| Crystal | Space group | Case | experiment | Functional | Remark | Result |
|---|---|---|---|---|---|---|
| triclinic potassium lithium tin nitride (K₄LiSn₂N₃) | P1, #1 | - | - | r2SCAN meta-GGA | - | density 2.64 g/cm³; energy above competing phases 61 meV/atom; cohesive energy 2.82 eV/atom; states at Fermi level 0.13 per eV per atom |
| MgNb2N4 | P4122 | - | - | r2SCAN meta-GGA | - | magnetic moment 0.00 μB per atom |
| monoclinic Au₃HSe₂O₈ | C2/m, #12 | - | - | r2SCAN meta-GGA | - | volume 17.0 Å³ per atom |
| monoclinic NaZn₂Po₂ | C2/m, #12 | no spin | - | r2SCAN meta-GGA | - | formation energy -0.37 eV per atom |
| VMnC | Pna21 | - | - | r2SCAN meta-GGA | - | density 6.19 g/cm³; energy above competing phases 134 meV/atom; cohesive energy 5.46 eV/atom; states at Fermi level 0.44 per eV per atom |
| orthorhombic In₄Ga₃P₃Se₆ | F222, #22 | light: sun, lifetime: 1, gap: HSE06, bands: semilocal | - | AMSET (on r2SCAN's bands) | - | mobility of electrons in the cell 312.4 cm²/(V s); mobility of holes in the cell 35.4 cm²/(V s) |
| tetragonal manganese nickel iridium arsenide (Mn₄NiIrAs) | P4/mmm, #123 | - | - | r2SCAN meta-GGA | - | density 8.65 g/cm³; energy above competing phases 89 meV/atom; cohesive energy 4.24 eV/atom; states at Fermi level 0.48 per eV per atom |
| orthorhombic aluminum tungsten oxide (Al₂WO₆) | Pbcn, #60 | - | - | r2SCAN+U | - | shear modulus 133 GPa; Young's modulus 336 GPa |
| rhombohedral Ca₂Ni₇ intermetallic | R-3m, #166 | - | - | r2SCAN meta-GGA | the magnetic order is undecided | largest atomic moment 0.61 μB; magnetisation 0.28 T; size of the spin polarisation at Fermi level 56 %; lead of parallel spins over the best other order 4 meV per magnetic atom |
| orthorhombic Mn₂Al₉ intermetallic | Cmcm, #63 | - | - | r2SCAN+DMFT at 600 K with a fixed double counting, paramagnetic | - | paramagnet's gap by DMFT 0.0 eV; largest instantaneous local moment along one axis by DMFT 2.37 μB; lasting local moment by DMFT 1.64 μB |
| orthorhombic barium zinc oxide (BaZnO) | Cmcm, #63 | - | - | r2SCAN meta-GGA | - | volume 19.1 Å³ per atom |
| monoclinic zirconium niobium molybdenum nitride (Zr₃NbMo₄N₈) | Pm, #6 | (011) facet | - | r2SCAN meta-GGA | - | surface energy 2.01 J/m² |
| cubic manganese cobalt rhodium silicide (MnCoRhSi) | F-43m, #216 | - | - | r2SCAN meta-GGA | - | volume 12.2 Å³ per atom |
| tetragonal Co₂NiGa₂ intermetallic | I4/mmm, #139 | - | - | r2SCAN+rVV10 | - | magnetic moment 0.63 μB per atom |
| orthorhombic YAgIn intermetallic | Imm2, #44 | no spin | - | r2SCAN meta-GGA | - | volume 23.6 Å³ per atom |
| hexagonal magnesium vanadium nitride (MgVN₂) | P6₃/mmc, #194 | no spin | - | r2SCAN meta-GGA | - | density 4.75 g/cm³; cohesive energy 5.11 eV/atom; states at Fermi level 0.768 per eV per atom |
| orthorhombic magnesium tungsten selenide (Mg₂WSe₅) | Pnnm, #58 | - | - | r2SCAN+rVV10 | - | density 4.32 g/cm³; energy above competing phases 344 meV/atom; cohesive energy 3.82 eV/atom |
| IrO(NO3)2 | P21/m | - | - | r2SCAN+rVV10 | - | density 4.28 g/cm³; energy above competing phases 104 meV/atom; cohesive energy 4.05 eV/atom; states at Fermi level 0.18 per eV per atom |
| FeCoSi2 | P21 | - | - | r2SCAN meta-GGA | - | bulk modulus 233 GPa |
| Cu2GaAl3P2Se4 | C2 | - | - | r2SCAN+rVV10 | - | magnetic moment 0.00 μB per atom |
| tetragonal Sr₂MoOS₃ | P4/mmm, #123 | - | - | r2SCAN meta-GGA | the magnetic order is undecided | largest atomic moment 1.21 μB; magnetisation 0.00 T; size of the spin polarisation at Fermi level 2 % |
| orthorhombic sodium iron oxide (NaFe₂O₅) | Cmcm, #63 | - | - | r2SCAN meta-GGA | - | volume 10.4 Å³ per atom |
| Ta2NbCoP2S2 | R3m | - | - | DFT (PBEsol) | - | formation energy -0.90 eV per atom |
| Ag4Cu5O10 | P2/m | - | - | r2SCAN meta-GGA | - | formation energy -0.47 eV per atom |
| TaOI2Br | Cm | - | - | HSE06 hybrid DFT | - | computed band gap 1.95 eV |
| ZnBe2Te3 | P31 | - | - | r2SCAN+rVV10 | - | magnetic moment 0.00 μB per atom |
| scacchite (MnCl₂) | R-3m, #166 | - | bulk modulus 17.8 GPa | r2SCAN+U+rVV10 | - | bulk modulus 25 GPa |
| triclinic cobalt tin oxide (CoSn₂O₆) | P1, #1 | - | - | r2SCAN+U+rVV10 | - | volume 12.0 Å³ per atom |
| hexagonal yttrium tantalum nitride (YTa₃N₆) | P6₃/m, #176 | - | - | r2SCAN meta-GGA | - | magnetic moment 0.00 μB per atom |
| BaSr2MoSe6 | P-1 | - | - | r2SCAN meta-GGA | - | computed band gap 0.70 eV |
| triclinic AgHf₂BO₆ | P-1, #2 | - | - | r2SCAN meta-GGA | - | computed least direct gap 1.42 eV |
| hexagonal CaAuBi intermetallic | P6₃/mmc, #194 | (10-13) facet | - | r2SCAN+rVV10 | perhaps lowered by a distortion | surface energy 0.61 J/m² |